Calculated properties

1. tetragonal Mg3MnO4 (1 0 0) surface [I4/mmm, no. 139], slab thickness = 8.5 Å: DFT (r2SCAN) (remark: not the ground state) highest spin moment of any atom 4.327 μ_B
2. monoclinic Sc2Mn2Ga2C (1 0 0) surface [C2/m, no. 12], slab thickness = 13.0 Å: GAM magnetic moment 0.92 μB/atom
3. hexagonal Hf4C2SbTe [P-6m2, no. 187], B_C defect, 1 out of 8: r2SCAN+SOC ΔE_sub 0.45 eV
4. Ba2Sr3Ga5Sn [P-6m2], Sb substituting for Sn, 1 in 4: DFT (r2SCAN) (remark: doubtful) ΔE_sub -0.93 eV
5. L12 TiIr3, vanadium at the Ir position, 1 out of 24: vdW-DF2 (remark: doubtful: it includes the strain energy of another functional's geometry) ΔE_sub 0.10 eV
6. orthorhombic La3Al2Sn2 (1 0 0) surface [Immm, no. 71], slab thickness = 11.0 Å: DFT (r2SCAN) surface energy 1.01 J m-2
7. Sr4Ca6PdIr3 [P1]: SOGGA11 (remark: doubtful: it includes the strain energy of another functional's geometry) formation energy per atom -0.16 eV/atom
8. rhombohedral MgZnIn4O8 [R3m, no. 160], neutral V_O defect (next to 3 In and 1 Zn), 28-atom simulation cell, with respect to the elemental phases: DFT (PBEsol) E_form 4.02 eV
9. rhombohedral Ti4NbCN4 [R3m, no. 160], neutral V_N defect (site 2 of 4), simulation box of 40 atoms: DFT (r2SCAN) electronic DOS in a window of about ±0.4 eV centered on the Fermi energy 0.378 states/eV per atom
10. B2 MoW [Pm-3m]: PBEsol+DMFT computed VBM–CBM gap 0.00 eV
11. monoclinic CaAl2O4 (monocalcium aluminate) [P21/m, no. 11], Br_O defect (site 3 of 4), 1 out of 16: r2SCAN+rVV10 total spin moment ms of the cell 1 μ_B, highest spin moment of any atom 0.117 μ_B
12. GaAlSe3, Sn_Ga defect in a sheet, 1 out of 6: DFT (PBEsol) unit-cell edge length a 3.653 Å, b 13.12 Å, thickness between the outermost atoms 9.056 Å, average bond length at the dopant site (4 nearest neighbors) 2.841 Å, change in the in-plane area per atom 1.972 %
13. monoclinic Gd3YSc4O12 [Pm, no. 6]: DFT (PBEsol) magnetic moment 1.05 μB/atom
14. hexagonal YAuO2 (10-10) surface [P63/mmc, no. 194], slab thickness = 9.2 Å: DFT (PBEsol) E_vac − E_CBM 2.80 eV
15. triclinic LiCuHPS4 [P1, no. 1]: PET-OMAD-S (machine-learned potential) elastic-constant Debye temperature TD 308.5 K
16. monoclinic Ca7Mg2N6 [C2/m, no. 12]: hybrid DFT (HSE06) unit-cell edge length a 6.101 Å, b 12.52 Å, length of lattice vector c 6.389 Å
17. tetragonal Pd12In3Sn [P4/mmm, no. 123], Ge_In defect (site 1 of 2), 1 out of 6: r2SCAN+D3(BJ)-ATM ΔE_sub 0.56 eV
18. orthorhombic SnSi5CGe5 [Pmm2, no. 25], neutral V_Si defect (site 1 of 5), simulation box of 48 atoms: r2SCAN+SOC electronic DOS in a window of about ±0.4 eV centered on the Fermi energy 0.191 states/eV per atom
19. orthorhombic Te2SeO7 [Pmn21, no. 31]: rVV10 lowest ω_opt(Γ) (< 0 if imaginary) 52.13 cm-1
20. monoclinic Sb2STe2 [Cm, no. 8], neutral S_i defect, 30-atom simulation cell, with respect to the elemental phases: mBEEF (remark: doubtful: it includes the strain energy of another functional's geometry) E_form 1.23 eV
21. tetragonal CaCdO2 [P4/mmm, no. 123]: MACE-MPA-0 (machine-learned potential) cell volume per atom 14.6 Å3/atom
22. monoclinic Ga2AlAsSe3 [Cm, no. 8], Sn_Al defect, 1 out of 6: MACE-MPA-0 (machine-learned potential) ΔE_sub 1.36 eV
23. Sb2SeTe2 [P-1]: PBEsol+D3(BJ) (remark: doubtful: it includes the strain energy of another functional's geometry) formation energy per atom -0.12 eV/atom
24. cubic ScAgZn2 (1 1 0) surface [F-43m, no. 216], slab thickness = 9.0 Å: HSE03 electron work function 4.08 eV